wurtzite GaN with Be on 16.7% of the cation sites and Zr on 16.7% of the cation sites, stress-free, one quasi-random Ga32Be8Zr8N48 cell, lowest unconstrained path found for polarization reversal in 48 formula units / GGA-PBEsol (remark: not checked against measurements) / switching barrier 71.6 meV per formula unit
polar orthorhombic Hf0.5Zr0.5O2 with Ce substituting for 12.5% of the cations, (001) film under 0% biaxial strain, one quasirandom Hf14Zr14Ce4O64 supercell, lowest of the unconstrained polarization-reversal paths found, 32 f.u. reversed / r2SCAN meta-GGA (remark: not checked against measurements) / switching barrier 37.0 meV per formula unit
Pr-substituted polar orthorhombic Hf0.5Zr0.5O2 with Pr on 6.25% of cation sites and 1.56% of the O sites vacant to compensate it, fully relaxed, one Hf15Zr15Pr2O63 SQS, uniform switching through the tetragonal P4_2/nmc structure / r²SCAN+rVV10 (remark: not checked against measurements; the tetragonal structure is distorted) / switching barrier 54.8 meV per formula unit / energy of the reversed state relative to the start, with the dopants left in place 36.7 meV per formula unit / spontaneous polarization (half the charge switched along c) 48.0 μC/cm²
polar orthorhombic Hf0.25Zr0.75O2 with Ge substituting for 3.12% of the cations, zero stress, single Zr24Hf7GeO64 SQS, homogeneous polarization switching via Pbcm, O ions crossing the cation planes / DFT-LDA (remark: not checked against measurements) / switching barrier 139.2 meV per formula unit / energy of the reversed state relative to the start, with the dopants left in place -0.1 meV per formula unit / spontaneous polarization (half the charge switched along c) 70.5 μC/cm²
polar orthorhombic (Pca21) HfO2 with La on 6.25% of the cation sites and compensating vacancies on 1.56% of the O sites, with the dopants filling adjacent cation planes in turn, normal to the polar phase's b axis, stress-free, Hf30La2O63 cell, uniform polarization reversal through the tetragonal structure / r²SCAN+rVV10 (remark: not checked against measurements; the tetragonal structure is distorted) / switching barrier 75.1 meV per formula unit / energy of the reversed state relative to the start, with the dopants left in place 28.5 meV per formula unit / spontaneous polarization (half the charge switched along c) 48.3 μC/cm²
polar orthorhombic (Pca21) HfO2 with Y on 6.25% of the cation sites and Mo on 3.12% of the cation sites, stress-free, one quasi-random Hf29Y2MoO64 cell, uniform polarization reversal through the tetragonal structure / r2SCAN meta-GGA (remark: not checked against measurements) / switching barrier 58.6 meV per formula unit / energy of the reversed state relative to the start, with the dopants left in place -6.7 meV per formula unit / spontaneous polarization (half the charge switched along c) 50.8 μC/cm²
Pca21-phase Hf0.5Zr0.5O2 doped with 3.12% Al and 3.12% Gd (cation-site basis) and containing 1.56% compensating O vacancies (O-site basis), stress-free cell, one SQS of composition Hf15Zr15AlGdO63, uniform +P to -P reversal, polar ↔ spacer layers / r²SCAN+rVV10 (remark: not checked against measurements; the band's highest image may be no saddle; another path to the same state is lower) / switching barrier 89.7 meV per formula unit
Sr-substituted polar orthorhombic Hf0.5Zr0.5O2 with Sr on 3.12% of cation sites and 1.56% of the O sites vacant to compensate it, biaxially strained (-3%) (001) film, single Zr16Hf15SrO63 SQS, coherent polarization reversal, O-crossing path through Pbcm (cation planes traversed) / HSE06 on r²SCAN+rVV10 geometries (remark: not checked against measurements) / switching barrier 130.9 meV per formula unit